r2SCAN predicts that Cu2Ga2STe3 (space group C2) (remark: doubtful) has an average electronic part of the relative permittivity of 10.79 and a static refractive index n(0) averaged over directions of 3.285.
HSE06 predicts that orthorhombic tridymite (SiO2) (space group C2221) (-1% uniaxial strain along [001]) has a calculated bandgap of 7.43 eV. Measurements on unstrained SiO2 (phase not stated) find a band gap of 9.0 eV (indirect).